First-principles data

At the PBEsol level, FeInLa3 in P4mm shows a theoretical band gap of 0.00 eV.

At the r2SCAN+D3(BJ)-ATM level, ordered ZnTe0.75Se0.25 in Amm2 shows a theoretical band gap of 1.42 eV.

At the rev-vdW-DF2+U+SOC level, AuF6Lu in R-3 (at the lattice parameters of YAuF6) shows a theoretical band gap of 0.00 eV.

According to r2SCAN, CsZnInBr6 in P312 has a theoretical band gap of 3.33 eV.

At the PBEsol+D3(BJ)+SOC level, Ag3RbTe2 in P-3m1 ((0001)-plane biaxial strain: +1.6%) shows a theoretical band gap of 1.44 eV.

According to HSE06, O5SeSrZn in C2/c (at the lattice parameters of SrZnTeO5) has a theoretical band gap of 1.98 eV.

According to GW (G0W0 from r2SCAN), Cs3In2RbTe4Tl2 in Pm has a theoretical band gap of 1.95 eV.

At the HSEsol level, Mg2Rb2SnTe4 in C2/m shows a theoretical band gap of 1.61 eV.

According to HSE06, In2KPbRbSn in Imm2 has a theoretical band gap of 0.00 eV.

At the HISS level, HfNiS4Zr in Cm shows a theoretical band gap of 1.18 eV.

According to HSE06, Al2As3PSr3 in C2 has a theoretical band gap of 1.87 eV.

At the LDA level, cadmium diarsenide (CdAs2) in I4_122 (-1.6% [001] uniaxial strain) shows a theoretical band gap of 0.28 eV. When unstrained CdAs2 (I4122) is measured, the band gap is 1.0 eV (approximate value, crystalline).

According to TM, ordered ZrS1.5Te0.5 in P3m1 ((0001)-plane biaxial strain: -0.5%) has a theoretical band gap of 0.00 eV.

At the HSE06 level, ordered InAs0.8Sb0.2 in I-4m2 shows a theoretical band gap of 0.21 eV.

According to r2SCAN, As6In7Sb in R3m has a theoretical band gap of 0.00 eV.

At the PBEsol+U level, Cu3Sc3Se8Si in P-4 ((001)-plane biaxial strain: -2.4%) shows a theoretical band gap of 1.50 eV.

At the B3PW91 level, Al2As3B in P3m1 (+3% biaxial strain parallel to (0001), zero out-of-plane strain) shows a theoretical band gap of 1.34 eV.

According to PBEsol, BaGa2In2 in I4/mmm ((110)-plane biaxial strain: +1.2%) has a theoretical band gap of 0.00 eV.

According to PBEsol, CdCN2 in R-3m has a theoretical band gap of 2.27 eV.

At the GW (G0W0 from PBE) level, cadmium(II) telluride (CdTe) in P3m1 shows a theoretical band gap of 1.46 eV. Measurements on CdTe (zincblende, F-43m) find a band gap of 1.4 eV.

According to HSE06, Au2GeS3 in Cc has a theoretical band gap of 1.69 eV.

According to r2SCANh, Cs4Si2AsP3 in Cm has a theoretical band gap of 2.07 eV.

According to HISS, MnGa in P213 (on the lattice of MnSi) has a theoretical band gap of 0.00 eV.

At the DD-RSH-CAM+SOC level, RbLi2H3 in I4/mmm shows a theoretical band gap of 5.06 eV.

At the rVV10 level, iodine(III) fluoride (IF3) in Cmc2_1 (remark: doubtful: the cell's symmetry or starting geometry may have kept it from a lower structure) shows a theoretical band gap of 1.56 eV.

At the r2SCAN level, LiAgSe in Cmme shows a theoretical band gap of 2.10 eV.

According to HSE06, ordered Sn0.75Si0.25O2 in Cmmm (at the lattice parameters of Sn3GeO8) has a theoretical band gap of 2.75 eV.

At the LAK level, Cr2NbW in Fm-3m (at the lattice parameters of VWCr2) shows a theoretical band gap of 0.00 eV.

At the r2SCAN level, gallium orthovanadate (GaVO4) in Cmcm shows a theoretical band gap of 3.50 eV.

According to HSE06, LiInP in P-3m1 has a theoretical band gap of 0.99 eV.

According to MN15-L, anti-NiAs-type niobium(III) nitride (+1.5% [1-100] uniaxial strain) has a theoretical band gap of 0.00 eV. Experimentally, unstrained NbN (δ, cubic, Fm-3m) has a band gap of 0 eV (a metal, no gap).

According to B3PW91, digallium trisulfide (Ga2S3) in Imm2 has a theoretical band gap of 2.93 eV. In experiments on Ga2S3 (Cc), the band gap is 3.2 eV.